Simulation summary

Compound	Space group	Theory	Lowest zone-center optical phonon frequency (negative if imaginary) [cm⁻¹]
orthorhombic GeNiPdSi	Pmc21, no. 26	PET-OMat-S (machine-learned potential)	112.0
trigonal C2NNbZr2	P-3m1, no. 164	DFT-PBEsol	144.8
NiCuAl2	P4/mmm	DFT-PBE	143.4
rhombohedral CHf3N3Zr	R3m, no. 160	PET-OMAD-S (machine-learned potential)	91.81
NbMo5	Cmmm	PET-MAD-S 1.6 (machine-learned potential)	68.67
trigonal CoFeNi	P3m1, no. 156	EAM (force field)	101.3
tetragonal Cd4HgS5	I-4m2, no. 119	DFT-PBE	27.77
trigonal Al4As2PSb	P3m1, no. 156	PET-MAD-S 1.6 (machine-learned potential)	52.47
tetragonal AlCo2Pt	I4/mmm, no. 139	EAM (force field)	138.5
PbCdSSe	R3m	MACE-MPA-0+D3(BJ) (machine-learned potential)	61.79
monoclinic IrPtSi2	P21/m, no. 11	SevenNet-0 (machine-learned potential)	29.25
monoclinic Cl4MgZn	P2/m, no. 10	PET-MAD-S 1.6+D3(BJ) (machine-learned potential)	96.08
orthorhombic PtSi2Zr	Pmn21, no. 31	MACE-MPA-0 (machine-learned potential)	50.58
monoclinic In2N5Sc2Y	C2/m, no. 12	DFT-PBEsol	113.7
orthorhombic MoSi4W	Cmmm, no. 65	SevenNet-0 (machine-learned potential)	79.57
rhombohedral Al2GaInSb4	R3m, no. 160	PET-MAD-S 1.6 (machine-learned potential)	31.11
trigonal Al2AsEuGa	P3m1, no. 156	MACE-MPA-0 (machine-learned potential)	73.59
monoclinic PtS2Se2Zr	Pm, no. 6	PBE+D3(BJ)	90.06
orthorhombic Al3NiPtRh	Amm2, no. 38	MACE-MPA-0 (machine-learned potential)	79.02
monoclinic MoS2Te2W	Cm, no. 8	PET-OMAD-S+D3(BJ) (machine-learned potential)	100.1
trigonal Al3CuTi	P3m1, no. 156	EAM (force field)	90.50
tetragonal Al4CuRu	P4/mmm, no. 123	SevenNet-0 (machine-learned potential)	85.94
orthorhombic Si2TiZr	Pmc21, no. 26	PET-MAD-S 1.6 (machine-learned potential)	144.2
monoclinic Se4SnZr	P2/m, no. 10	optB88-vdW	23.21
rhombohedral GaMgO4Sc	R3m, no. 160	DFT-PBEsol	120.4
TiWSi4	F222	PET-OMat-S (machine-learned potential)	170.5
TiSn2S6	C2/m	DFT (LDA)	-107.6
tetragonal CoCu2	I4/mmm, no. 139	DFT-PBE	139.6
trigonal IPZr	P3m1, no. 156	PET-OMat-S+D3(BJ) (machine-learned potential)	92.02
monoclinic Bi2Sb2Se3Te3	Pm, no. 6	PBE+D3(BJ)	44.11
orthorhombic NbSi4Ti	F222, no. 22	SevenNet-0 (machine-learned potential)	144.7
rhombohedral Hf2N3Zr2	R3m, no. 160	DFT-PBE	36.21